DFT results

crystal & space group & system & theory & E$_{vac}$ − E$_{CBM}$ [eV] \\
\hline
InGaY$_{2}$N$_{4}$ (11$\bar{2}$0) surface & R$\bar{3}$m, #166 & 8.4 Å slab & revPBE & 2.5 \\